First-principles data

| Formula | Space group | Theory | Reuss bulk modulus at 300 K by PBEsol [GPa] |
|---|---|---|---|
| triclinic KGaTeO$_5$ | P$\bar{1}$, no. 2 | PBEsol, Reuss's bound at 300 K | 47 |
| monoclinic K$_3$Ni$_6$Ge$_2$P$_4$ | Cm, no. 8 | PBEsol, Reuss's bound at 300 K | 34 |
| orthorhombic KRh$_2$GeP | Pnma, no. 62 | PBEsol, Reuss's bound at 300 K | 32 |
| hexagonal Ta$_2$CAs | P6$_3$/mmc, no. 194 | PBEsol, Reuss's bound at 300 K | 228 |
| chalcopyrite CaGeN$_2$ | - | PBEsol, Reuss's bound at 300 K | 100.4 |
| cubic Cs$_2$MgHgF$_6$ | Fm$\bar{3}$m, no. 225 | PBEsol, Reuss's bound at 300 K | 57.5 |
| TiVMoB7 | R-3m | PBEsol, Reuss's bound at 300 K | 279.1 |
| K2NiF4-type Rb$_2$MgF$_4$ | I4/mmm, no. 139 | PBEsol, Reuss's bound at 300 K | 36.5 |
| cubic Ra$_2$YTaO$_6$ | Fm$\bar{3}$m, no. 225 | PBEsol, Reuss's bound at 300 K | 142.8 |
| tetragonal BeCN$_2$ | I$\bar{4}$m2, no. 119 | PBEsol, Reuss's bound at 300 K | 103 |
| rhombohedral RbLiCd$_3$S$_4$ | R3m, no. 160 | PBEsol, Reuss's bound at 300 K | 43.9 |
| orthorhombic Y$_5$Pt$_2$In$_4$ | Pbam, no. 55 | PBEsol, Reuss's bound at 300 K | 74 |
| SrHfSiO5 | C2/c | PBEsol, Reuss's bound at 300 K | 110 |
| monoclinic Sc$_3$Zr$_5$Co$_4$Si$_8$ | Pm, no. 6 | PBEsol, Reuss's bound at 300 K | 146.8 |
| tetragonal VReTcP | I$\bar{4}$, no. 82 | PBEsol, Reuss's bound at 300 K | 285.4 |
| orthorhombic LiLuO$_2$ | Pnma, no. 62 | PBEsol, Reuss's bound at 300 K | 126 |
| cubic EuRhH$_3$ | Pm$\bar{3}$m, no. 221 | PBEsol, Reuss's bound at 300 K | 106 |
| tetragonal U$_3$Zr$_2$Ir$_{15}$ | P4/mmm, no. 123 | PBEsol, Reuss's bound at 300 K | 291 |
| monoclinic Co$_2$Nb$_4$O$_{13}$ | C2/m, no. 12 | PBEsol, Reuss's bound at 300 K | 178 |
| rhombohedral ZrCuAl$_2$ | R$\bar{3}$m, no. 166 | PBEsol, Reuss's bound at 300 K | 122.3 |
| hexagonal LiSr$_2$Mg$_2$N$_3$ | P6$_3$/mmc, no. 194 | PBEsol, Reuss's bound at 300 K | 83 |
| CsCuS | Cmcm | PBEsol, Reuss's bound at 300 K | 15.2 |
| orthorhombic NiBe$_3$Al$_2$ | Cmcm, no. 63 | PBEsol, Reuss's bound at 300 K | 131 |
| Pa3ZrS4 | Pm-3m | PBEsol, Reuss's bound at 300 K | 146 |